crystal & symmetry & theory & remark & result \\
\hline
Ta3Mn8Al5 & Pm-3m & r2SCAN & - & largest atom-resolved magnetic moment 3.16 Bohr magnetons; J$_{s}$ 1.07 T; Fermi-level spin polarization magnitude 19 %; ferromagnetic stabilization energy relative to the lowest competing magnetic order 93 meV per magnetic atom \\
Li4Cr5O10 & R-3m & r2SCAN & the magnetic order is undecided & largest atom-resolved magnetic moment 2.44 Bohr magnetons; J$_{s}$ 0.54 T; Fermi-level spin polarization magnitude 83 %; ferromagnetic stabilization energy relative to the lowest competing magnetic order 0.0 meV per magnetic atom \\
triclinic U$_{3}$O$_{6}$F & P$\bar{1}$ & r2SCAN & - & largest atom-resolved magnetic moment 1.62 Bohr magnetons; J$_{s}$ 0.47 T; ferromagnetic stabilization energy relative to the lowest competing magnetic order 6 meV per magnetic atom \\
Cs4CrS4 & R3c & PBE & - & largest atom-resolved magnetic moment 1.68 Bohr magnetons; J$_{s}$ 0.06 T; ferromagnetic stabilization energy relative to the lowest competing magnetic order 0.0 meV per magnetic atom \\
orthorhombic VOF & Pmn2$_{1}$ & r2SCAN+U+rVV10 & - & largest atom-resolved magnetic moment 1.52 Bohr magnetons; J$_{s}$ 0.71 T; ferromagnetic stabilization energy relative to the lowest competing magnetic order 4 meV per magnetic atom \\
tetragonal CsCoFeO$_{4}$ & I$\bar{4}$ & r2SCAN & - & largest atom-resolved magnetic moment 3.23 Bohr magnetons; J$_{s}$ 0.00 T; ferromagnetic stabilization energy relative to the lowest competing magnetic order -684 meV per magnetic atom \\
CdZnV4O8 & I-4 & HSE06 & - & largest atom-resolved magnetic moment 1.52 Bohr magnetons; J$_{s}$ 0.00 T; ferromagnetic stabilization energy relative to the lowest competing magnetic order -19 meV per magnetic atom \\
cubic perovskite AgNiF3 & Pm-3m & r2SCAN+rVV10 & - & largest atom-resolved magnetic moment 1.67 Bohr magnetons; J$_{s}$ 0.00 T; ferromagnetic stabilization energy relative to the lowest competing magnetic order -131 meV per magnetic atom \\
orthorhombic Ca$_{2}$VO$_{4}$ & Cmce & r2SCAN & the magnetic order is undecided & largest atom-resolved magnetic moment 0.76 Bohr magnetons; J$_{s}$ 0.14 T; Fermi-level spin polarization magnitude 100 %; ferromagnetic stabilization energy relative to the lowest competing magnetic order 0.3 meV per magnetic atom \\
Sr3HfNb2O9 & C2/c & r2SCAN & - & largest atom-resolved magnetic moment 0.42 Bohr magnetons; J$_{s}$ 0.00 T; Fermi-level spin polarization magnitude 0.0 %; ferromagnetic stabilization energy relative to the lowest competing magnetic order -7 meV per magnetic atom \\
Cu2CoSn & Fm-3m & PBEsol & - & largest atom-resolved magnetic moment 1.10 Bohr magnetons; J$_{s}$ 0.00 T; Fermi-level spin polarization magnitude 0.0 %; ferromagnetic stabilization energy relative to the lowest competing magnetic order -27 meV per magnetic atom \\
tetragonal FeHf$_{2}$Ta$_{3}$O$_{12}$ & I$\bar{4}$m2 & PBE & - & largest atom-resolved magnetic moment 3.24 Bohr magnetons; J$_{s}$ 0.18 T; Fermi-level spin polarization magnitude 58 %; ferromagnetic stabilization energy relative to the lowest competing magnetic order 0.0 meV per magnetic atom \\
tetragonal SrMnCuGe$_{2}$ & I$\bar{4}$m2 & r2SCAN & the magnetic order is undecided & largest atom-resolved magnetic moment 3.77 Bohr magnetons; J$_{s}$ 0.00 T; Fermi-level spin polarization magnitude 0.0 %; ferromagnetic stabilization energy relative to the lowest competing magnetic order -2 meV per magnetic atom \\
trigonal KBiFe$_{2}$O$_{5}$ & P3 & r2SCAN+U & the magnetic order is undecided & largest atom-resolved magnetic moment 4.01 Bohr magnetons; J$_{s}$ 0.00 T \\
triclinic K$_{8}$Cu$_{3}$O$_{8}$ & P$\bar{1}$ & r2SCAN & - & largest atom-resolved magnetic moment 0.55 Bohr magnetons; J$_{s}$ 0.04 T; ferromagnetic stabilization energy relative to the lowest competing magnetic order 0.0 meV per magnetic atom \\
cubic Cs$_{2}$CoF$_{6}$ & Fm$\bar{3}$m & r2SCAN+U & the magnetic order is undecided & largest atom-resolved magnetic moment 0.91 Bohr magnetons; J$_{s}$ 0.07 T; ferromagnetic stabilization energy relative to the lowest competing magnetic order 0.0 meV per magnetic atom \\